DFT results

## Sr2AgIn12 (space group P4/nbm)
DFT (r2SCAN) results
Sr 4d partial density of states at the Fermi level per eV per Sr atom: 0.35
Ag 4d partial density of states at the Fermi level per eV per Ag atom: 0.048
In 5s partial density of states at the Fermi level per eV per In atom: 0.071
In 5p partial density of states at the Fermi level per eV per In atom: 0.30

## cerium nickel phosphide (CeNiP) (space group P6<sub>3</sub>/mmc)
DFT (r2SCAN) results
Ce 5d partial density of states at the Fermi level per eV per Ce atom: 0.36
Ce 4f partial density of states at the Fermi level per eV per Ce atom: 1.57
Ni 3d partial density of states at the Fermi level per eV per Ni atom: 0.14
P 3p partial density of states at the Fermi level per eV per P atom: 0.070

## intermetallic Ho<sub>2</sub>NiSn<sub>6</sub> (space group Cmmm)
DFT (r2SCAN) results
Ho 5d partial density of states at the Fermi level per eV per Ho atom: 0.45
Ni 3d partial density of states at the Fermi level per eV per Ni atom: 0.25
Sn 5s partial density of states at the Fermi level per eV per Sn atom: 0.030
Sn 5p partial density of states at the Fermi level per eV per Sn atom: 0.23

## ScMg5Ag4 (space group P4/mmm)
DFT (r2SCAN) results
Sc 3d partial density of states at the Fermi level per eV per Sc atom: 1.78
Ag 4d partial density of states at the Fermi level per eV per Ag atom: 0.027

## intermetallic Sr<sub>2</sub>RhAl<sub>3</sub> (space group P6<sub>3</sub>/mmc)
DFT (r2SCAN) results
Sr 4d partial density of states at the Fermi level per eV per Sr atom: 0.41
Rh 4d partial density of states at the Fermi level per eV per Rh atom: 0.41
Al 3p partial density of states at the Fermi level per eV per Al atom: 0.48

## intermetallic Sr<sub>3</sub>Ag<sub>8</sub>Zn<sub>3</sub> (space group C2/m)
DFT (r2SCAN) results
Sr 4d partial density of states at the Fermi level per eV per Sr atom: 0.56
Ag 4d partial density of states at the Fermi level per eV per Ag atom: 0.033
Zn 3d partial density of states at the Fermi level per eV per Zn atom: 0.005

## PtAlIrO6 (space group P-31c)
DFT (r2SCAN) results
Pt 5d partial density of states at the Fermi level per eV per Pt atom: 0.36
Al 3p partial density of states at the Fermi level per eV per Al atom: 0.017
Ir 5d partial density of states at the Fermi level per eV per Ir atom: 1.03
O 2p partial density of states at the Fermi level per eV per O atom: 0.25

## intermetallic YRh<sub>6</sub>Ga<sub>5</sub> (space group Cmmm)
DFT (r2SCAN) results
Y 4d partial density of states at the Fermi level per eV per Y atom: 0.21
Rh 4d partial density of states at the Fermi level per eV per Rh atom: 0.43
Ga 4s partial density of states at the Fermi level per eV per Ga atom: 0.021
Ga 4p partial density of states at the Fermi level per eV per Ga atom: 0.17

## intermetallic MnPdAu<sub>4</sub> (space group C2/m)
DFT (r2SCAN) results
Mn 3d partial density of states at the Fermi level per eV per Mn atom: 0.24
Pd 4d partial density of states at the Fermi level per eV per Pd atom: 0.27
Au 5d partial density of states at the Fermi level per eV per Au atom: 0.075

## intermetallic CaY<sub>2</sub>Bi<sub>2</sub> (space group P4/mbm)
r2SCAN+rVV10 results
Ca 3d partial density of states at the Fermi level per eV per Ca atom: 0.24
Y 4d partial density of states at the Fermi level per eV per Y atom: 0.43
Bi 6s partial density of states at the Fermi level per eV per Bi atom: 0.002
Bi 6p partial density of states at the Fermi level per eV per Bi atom: 0.036

## intermetallic V<sub>2</sub>Rh<sub>9</sub>Zn (space group P4/mmm)
DFT (r2SCAN) results
V 3d partial density of states at the Fermi level per eV per V atom: 0.75
Rh 4d partial density of states at the Fermi level per eV per Rh atom: 0.69
Zn 3d partial density of states at the Fermi level per eV per Zn atom: 0.035

## intermetallic AgZn<sub>5</sub>Al (space group C2/c)
DFT (r2SCAN) results
Ag 4d partial density of states at the Fermi level per eV per Ag atom: 0.037
Zn 3d partial density of states at the Fermi level per eV per Zn atom: 0.007
Al 3p partial density of states at the Fermi level per eV per Al atom: 0.33